## interstitial Co in amorphous Ga2O3, defect charge +2, energetically preferred site of each cell, arithmetic mean over cells
r²SCAN results
remark: a learned potential made the glass
Bader charge of Co: 1.22 e
net spin moment: 2 μB

## interstitial Co in amorphous SrTiO3, q = +2, mean over supercells
r²SCAN results
remark: a learned potential made the glass
Bader charge of Co (at the start of migration): 1.26 e
net spin moment (at the start of migration): 3 μB
distance from Co to its nearest atom (at the start of migration): 1.92 Å
strain energy of the glass (at the start of migration): 2.53 eV

## bare AlN(10-10), Co atom (in C12H10Co2O6; bonded to 5 C, and to Al of the surface) of reacted dicobalt hexacarbonyl tert-butylacetylene (rearranged), coverage 0.59 per nm²
r2SCAN on r2SCAN+rVV10 geometries results
remark: other products may be lower; less sure, as electrons probably drifted into a level that the hole pulls down
Bader charge of Co (with the core hole, counting its charge): 0.16 e
adsorbate's gain of Bader electrons with the core hole (which overstates the charge transfer): 0.29